{"formula": "monoclinic hafnia", "sg": "P2_1/c, No. 14", "case": "Mg_Hf-S_O associate, charge +2, on the O site with 3 Hf at 2.04 to 2.14 Å, atom: S with 2 O at 1.57 to 1.62 Å, 1 Mg at 2.34 Å and 2 Hf at 2.64 to 3.31 Å, part of the defect", "xc": "HSE06 ΔSCF on r2SCAN geometries", "remark": "such values missed their lab check, which had only other elements", "S 2p core-level binding energy shift relative to substitutional S on the O site in charge state 0 [eV]": 5.68}
{"formula": "zinc blende ZnS", "case": "Ti_Zn, charge +2, atom: S with 1 Ti at 2.29 Å and 3 Zn at 2.46 Å, 2.3 Å from the defect", "xc": "PBEsol ΔSCF on r2SCAN geometries", "remark": "such values missed their lab check, which had only other elements", "S 2p BE shift vs. pristine crystal [eV]": 0.99}
{"formula": "2H-molybdenum disulphide", "sg": "P6_3/mmc, No. 194", "case": "V_Mo-H_i associate, 2H polytype, at the measured lattice, charge -3, atom: S with 2 Mo at 2.35 to 2.36 Å, 2.5 Å from the defect", "xc": "r2SCAN ΔSCF", "remark": "such values missed their lab check, which had only other elements; an unsure alignment", "S 2p BE shift vs. pristine crystal [eV]": -2.42, "initial-state S 2p binding-energy shift with respect to the pristine crystal [eV]": -2.17}